{"compound": "Pd2Na4O", "space_group": "#51", "method": "r2SCAN meta-GGA", "shear modulus [GPa]": 14, "Young's modulus [GPa]": 37}
{"compound": "ZnMg23Sr6", "space_group": "#225", "method": "r2SCAN, Reuss's bound at 300 K", "Reuss bulk modulus at 300 K by r2SCAN [GPa]": 28.8}
{"compound": "Al2PN", "space_group": "#122", "method": "r2SCAN meta-GGA", "density [g/cm³]": 2.80, "energy above competing phases [meV/atom]": 193, "cohesive energy [eV/atom]": 4.83}
{"compound": "Mn2SiO4", "space_group": "#227", "method": "r2SCAN+U", "largest atomic moment [μB]": 4.22, "magnetisation [T]": 0.00, "lead of parallel spins over the best other order [meV per magnetic atom]": -76, "observed": "Mn2SiO4 (tephroite, Pnma): ordered moment = 4.33 μB (single crystal, for Mn, 20 K, M2 site, antiferromagnetic component, in applied magnetic field, polarized neutron diffraction)"}
{"compound": "Zn2PtSi", "space_group": "#141", "method": "r2SCANh", "calculated least direct gap [eV]": 0.45, "density [g/cm³]": 5.82}
{"compound": "Cu2PdCo", "space_group": "#187", "method": "r2SCAN meta-GGA", "bulk modulus [GPa]": 176}
{"compound": "NbO5P", "space_group": "#33", "method": "r2SCAN meta-GGA", "least principal strain coefficient in a field along the polar axis [pC/N]": -18.8, "largest coupling of a shear thickness vibration [%]": 8.0, "largest transverse coefficient e31,f of a clamped film [C/m²]": 2.74, "largest harvesting figure e31,f²/ε [GPa]": 6.8}
{"compound": "RhPO4", "space_group": "#63", "method": "r2SCAN meta-GGA", "Fröhlich coupling α of the electrons": 0.97, "binding of the electrons' large polaron [meV]": 96.5, "Fröhlich coupling α of the holes": 1.23, "binding of the holes' large polaron [meV]": 123.5, "mass of the holes' large polaron [mₑ]": 2.321, "mean energy of the longitudinal polar phonons [meV]": 99}
{"compound": "TlZnLaBa", "space_group": "#216", "method": "r2SCAN meta-GGA", "formation energy [eV per atom]": -0.32}
{"compound": "VCuLi2Se2S2", "space_group": "#31", "method": "r2SCAN meta-GGA", "formation energy [eV per atom]": -0.94}
{"compound": "AlGa3As4", "space_group": "#121", "method": "HSEsol", "remark": "without LO-TO splitting", "highest zone-center phonon frequency [cm⁻¹]": 369}
{"compound": "FeCoAlSi", "space_group": "F-43m", "method": "DFT (PBEsol)", "density [g/cm³]": 6.63, "energy above competing phases [meV/atom]": 21, "states at Fermi level [per eV per atom]": 0.42}
{"compound": "SbICl2", "space_group": "Pnma", "method": "HSE06+D3", "net magnetic moment [μB per atom]": 0.00}
{"compound": "Be5Se4S", "space_group": "#160", "system": "temperature: 300", "method": "Boltzmann equation in PET-MAD, on a structure that the potential relaxed and DFT didn't", "share of the lattice thermal conductivity that is tunnelling between modes at 300 K by the Boltzmann equation in a learned potential [%]": 0.40, "share of the heat-carrying phonons' scattering that is by four-phonon collisions at 300 K by the Boltzmann equation in a learned potential [%]": 6.1, "free path beyond which half of the heat is carried at 300 K by the Boltzmann equation in a learned potential [nm]": 136.9, "lattice thermal conductivity along a at 300 K by the Boltzmann equation in a learned potential [W/(m K)]": 77.59, "lattice thermal conductivity along b at 300 K by the Boltzmann equation in a learned potential [W/(m K)]": 77.59, "lattice thermal conductivity along c at 300 K by the Boltzmann equation in a learned potential [W/(m K)]": 43.21}
{"compound": "SnHgCu2Te4", "space_group": "#121", "system": "temperature: 300, bands: hse06", "method": "Boltzmann transport with scattering in proportion to the density of states (r2SCAN's bands fitted to HSE06's, with spin-orbit coupling)", "Seebeck coefficient without doping at 300 K, with scattering in proportion to the density of states [μV/K]": -231}
{"compound": "Ag3Mn", "space_group": "#129", "system": "(001) surface", "method": "r2SCAN meta-GGA", "work function [eV]": 4.29}
{"compound": "Sn2ZrO6", "space_group": "#60", "system": "temperature: 300", "method": "r2SCAN meta-GGA", "lattice thermal conductivity along c at 300 K by the Boltzmann equation in r2SCAN [W/(m K)]": 13.67, "ratio of the lattice thermal conductivity to the linear expansion at 300 K in r2SCAN [MW/m]": 3.71}
{"compound": "CaNaN4", "space_group": "#123", "method": "DFT (PBEsol)", "net magnetic moment [μB per atom]": 0.00}
{"compound": "Al4Cu3NdO12", "space_group": "#204", "method": "r2SCAN+U, harmonic", "lowest optical phonon at Γ (negative if imaginary) by r2SCAN+U [cm⁻¹]": 157, "highest phonon at Γ without the LO shift by r2SCAN+U [cm⁻¹]": 676, "lowest phonon among the waves that double the cell (negative if imaginary) by r2SCAN+U [cm⁻¹]": 119, "most imaginary phonon (negative, or 0 if there is none) by r2SCAN+U [cm⁻¹]": 0, "top of the phonon spectrum by r2SCAN+U [cm⁻¹]": 719, "mean phonon frequency by r2SCAN+U [cm⁻¹]": 433}
{"compound": "Be3PoTe2", "space_group": "P3m1", "method": "HSE06 hybrid DFT", "calculated band gap [eV]": 2.33}
{"compound": "MoCuBa2O6", "space_group": "#36", "method": "r2SCAN+U", "bulk modulus [GPa]": 100}
{"compound": "Sc9Lu4Si2S11", "space_group": "#2", "system": "wavelength: 555, thickness: 200", "method": "r2SCAN, for the best-conducting or the mean polarisation", "energy of the lowest plasmon for the best-conducting or the mean polarisation [eV]": 1.89}
{"compound": "Ga8Cu2Sr", "space_group": "#139", "system": "(102) surface", "method": "r2SCAN meta-GGA", "surface energy [J/m²]": 0.90}
{"compound": "Sr3Ti2GeB6O18", "space_group": "#2", "method": "r2SCAN meta-GGA", "bulk modulus [GPa]": 123}
{"compound": "ZrMgDy14Se6S18", "space_group": "#5", "method": "r2SCAN meta-GGA", "remark": "4f moments left out", "net magnetic moment [μB per atom]": 0.00}
{"compound": "CoSn3F3", "space_group": "Pm-3m", "system": "element: Sn", "method": "r2SCAN+rVV10, harmonic", "lowest optical phonon at Γ (negative if imaginary) by r2SCAN [cm⁻¹]": -102, "highest phonon at Γ without the LO shift by r2SCAN [cm⁻¹]": 333, "lowest phonon among the waves that double the cell (negative if imaginary) by r2SCAN [cm⁻¹]": -70, "most imaginary phonon (negative, or 0 if there is none) by r2SCAN [cm⁻¹]": -102, "top of the phonon spectrum by r2SCAN [cm⁻¹]": 347}
{"compound": "MgAg2SiTe4", "space_group": "#121", "system": "temperature: 300", "method": "Boltzmann equation in PBEsol", "mean lattice thermal conductivity at 300 K by the Boltzmann equation in PBEsol [W/(m K)]": 1.09, "lattice thermal conductivity in its worst direction at 300 K by the Boltzmann equation in PBEsol [W/(m K)]": 0.85, "ratio of the best direction's lattice thermal conductivity to the worst's at 300 K by the Boltzmann equation in PBEsol": 1.43, "mean width of the phonons, as a share of their frequency, at 300 K by the Boltzmann equation in PBEsol [%]": 3.73, "share of the lattice thermal conductivity that is tunnelling between modes at 300 K by the Boltzmann equation in PBEsol [%]": 8.25}
{"compound": "BaPd5Sb4", "space_group": "C2/m", "method": "r2SCAN meta-GGA", "highest vibration at Γ, without the longitudinal shift [cm⁻¹]": 226, "lowest optical vibration [cm⁻¹]": 11, "frequency of Ba in step with its own copies [cm⁻¹]": 57}
{"compound": "Hg4AuSr", "space_group": "#174", "system": "(21-31) surface", "method": "r2SCAN meta-GGA", "surface energy [J/m²]": 0.40}
{"compound": "AlHf3B8", "space_group": "#191", "method": "r2SCAN meta-GGA", "net magnetic moment [μB per atom]": 0.00}
{"compound": "Mn2BiO5", "space_group": "#55", "system": "temperature: 300", "method": "r2SCAN+U", "remark": "without scattering by spins", "lattice thermal conductivity in its best direction at 300 K by the Boltzmann equation in r2SCAN+U [W/(m K)]": 6.30, "mean lattice thermal conductivity with one isotope of each element at 300 K by the Boltzmann equation in r2SCAN+U [W/(m K)]": 5.57, "lattice thermal conductivity along a at 300 K by the Boltzmann equation in r2SCAN+U [W/(m K)]": 4.67, "lattice thermal conductivity along b at 300 K by the Boltzmann equation in r2SCAN+U [W/(m K)]": 5.64, "lattice thermal conductivity along c at 300 K by the Boltzmann equation in r2SCAN+U [W/(m K)]": 6.30}
{"compound": "AuCsSiTe3", "space_group": "#198", "system": "temperature: 300", "method": "r2SCAN+rVV10", "lattice thermal conductivity in its best direction at 300 K by the Boltzmann equation in r2SCAN [W/(m K)]": 0.21, "mean lattice thermal conductivity with one isotope of each element at 300 K by the Boltzmann equation in r2SCAN [W/(m K)]": 0.21, "share of the heat-carrying phonons' scattering that is by four-phonon collisions at 300 K by the Boltzmann equation in r2SCAN [%]": 8.3, "free path beyond which half of the heat is carried at 300 K by the Boltzmann equation in r2SCAN [nm]": 20.0, "lattice thermal conductivity along a at 300 K by the Boltzmann equation in r2SCAN [W/(m K)]": 0.21, "lattice thermal conductivity along b at 300 K by the Boltzmann equation in r2SCAN [W/(m K)]": 0.21}